According to HSE06//r²SCAN+rVV10, the reaction H2S(g) → S(surface) + H2(g) on Ge(100)-p(2×2) + 1.6 S/nm², adsorbed on the bare buckled-dimer surface (surface unit cell of 1.28 nm²) (remark: r2SCAN+rVV10 missed its lab check on metals; a rebuilt layer, which a real surface needn't reach) has an avg. reaction energy, zero to current coverage of -0.67 eV.